DFT results

compound, symmetry, system, theory, remark, result
hydroxylated rutile SnO2(110) with 4.7 terminal and 4.7 bridging OH groups per nm², -, "reaction O-H* + O-SnI3* → (O)2SnI2* + HI (later ligand exchange; following O-H* + SnI4 → O-SnI3* + HI; the grafted Sn is bonded to one O and one OH of the surface), surface cell area 1.29 nm²", r2SCAN+rVV10, not checked against measurements; sensitive to the slab's thickness, reaction energy with products at infinite separation 1.43 eV; energy change of reaction up to the adsorbed products 1.15 eV; desorption energy E_des (gaseous product) 0.28 eV
reaction cyclo[C(CH2)CCHCHCH]* → cyclo[CCCHCHCH]* + CH2* on Si-terminated ZrSi2(021) (axes c < a < b), -, -, RPBE//rev-vdW-DF2, "the barrier may be far too high, as the path may not begin at the reactant's lowest pose", activation energy from the adsorbed reactant 1.40 eV
amorphous In-Ga-Zn oxide (In:Ga:Zn = 1:3:6), -, "O atom (bonded to 2 Ga and 2 Zn; 3.79 Å from the defect) at an O vacancy holding one H (charge -1; as H on metal; the missing O was bonded to 1 In, 1 Ga and 2 Zn; nearest metals Zn at 1.6 Å, Zn at 1.8 Å, Ga at 2.2 Å, In at 2.3 Å and Zn at 2.6 Å)", LAK on r2SCAN geometries, "such values missed their lab check; a learned potential made the glass; it may ionize in a larger cell; metals trap two of the electrons, and in HSE06 such forms are almost never as stable as charge +1", nuclear quadrupole coupling constant C_Q of ¹⁷O 4.16 MHz
"hydroxylated monoclinic ZrO2(-111), with 4.5 bridging OH per nm²", -, "C atom (in C7H10NZr; bonded to 3 H and N) of the adsorbed product of the step O-Zr(C5H5)(NMe2)2* → O-Zr(C5H5)(NMeCH2)* + HNMe2 (earlier: ZrCp(NMe2)3 binds at O-H and loses NMe2 as HNMe2), coverage 0.75 per nm²", HSE06 ΔSCF on r2SCAN+rVV10 geometries, not checked against measurements; the product may have lower forms, C 1s core-level shift relative to C bonded to 3 H and N in gas-phase ZrCp(NMe2)3 -0.71 eV
Zn_6/ML-MoS2 (ML = monolayer), -, unreacted with the surface, HSE06+D3(BJ)//r2SCAN+rVV10, "the same calculation in r2SCAN+rVV10 missed its lab check; a larger cell may hold a lower, longer shape", heaped or upright minus flat-lying energy difference 0.42 eV
non-crystalline In–Ga–Zn oxide with [In]:[Ga]:[Zn] = 2:3:1, -, "O atom (neighbours Ga at 1.88 Å (which has 5 O), Ga at 1.89 Å (4 O), In at 2.09 Å (6 O), Zn at 2.27 Å (5 O)), non-defective cell, melt-quench realization 8, spectrum broadened by 1 eV, photon energies calibrated using the experimental ZnO peak", r2SCAN with half a core hole, not checked against measurements; a learned potential made the glass, "σ_peak (O K-edge absorption, 1st of 2 peaks) 0.93 Mb; O K-edge XANES peak height (absolute cross section, 2nd of 2 peaks) 1.12 Mb"
SiH2I2 adsorbed on Ru/Si-terminated CsCl-type RuSi(110) precovered with 3.1 PF3 per nm², -, 0.97 nm² cell, RPBE//rev-vdW-DF2, the same calculation in rev-vdW-DF2 missed its lab check on clean surfaces; it may split as it lands, E_ads (negative if bound) 0.94 eV; change in adsorption energy relative to the clean surface (positive = weaker binding) 1.73 eV
ferroelectric LiTaO3, R3c, Au on Ta's site, DFT-r2SCAN, -, Bader charge of the Au atom in charge state -4 0.46 e
a Ge dangling bond (backed by two Si and one Ge) near the interface of SiO2 on relaxed Si0.75Ge0.25(001), -, "1.4 Å into the Si0.75Ge0.25 from interface 1, total charge +1, reaction: Ge-H + H on an anion → bare Ge + H2", DFT-r2SCAN, one path at one site in one model; the same calculation in HSE06 missed its lab check, backward barrier 0.33 eV
SiH2I adsorbed on Si-terminated C54-TiSi2(111) precovered with 3.9 (Cp) per nm², -, 1.82 nm² cell, rev-vdW-DF2, the layer has a lower arrangement that the search missed, "nearest-neighbor distance from adsorbate Si to surface Si 2.28 Å; shortest interfacial Si–Ti bond, adsorbate Si to surface Ti 2.85 Å; shortest interfacial H–Ti bond, adsorbate H to surface Ti 1.96 Å; longest intra-adsorbate Si-H bond length 1.60 Å; Si–I bond length in the adsorbate 2.51 Å"
amorphous SiBCN with 8 at.% H (Si28B24N54C8H10 model), -, "reaction Si-N + HBr → Si-Br + H-N of one molecule with one Si-N bond, averaged over 3 representative bonds", PBE0-D3(BJ) on r2SCAN+rVV10 geometries, the same calculation in r2SCAN+rVV10 missed its lab check on reaction energies; the glass is a bond-switching model; this glass's gap and easiest reactions may be those of defects; many such bonds gave no path; at some sites the attacked bond doesn't fully break, reaction energy relative to the gas-phase molecule and the pristine glass (negative = exothermic) 3.25 eV
cubic yttria, -, "complex of Y-site Hf and Y-site Al, charge -1, on the Y site with 6 O at 2.25 to 2.33 Å and the Y site with 6 O at 2.28 Å, atom: Al with 2 O at 1.77 to 1.79 Å, part of the defect", r2SCAN ΔSCF, "such values missed their lab check, which had only other elements", "Al 2p core-level binding energy shift relative to substitutional Al on the Y site in charge state 0 -1.39 eV; initial-state component of the Al 2p XPS chemical shift, referenced to aluminum substituting for yttrium in the 0 charge state -0.86 eV; final-state component of the Al 2p CLS (vs. Al_Y with q = 0) -0.53 eV"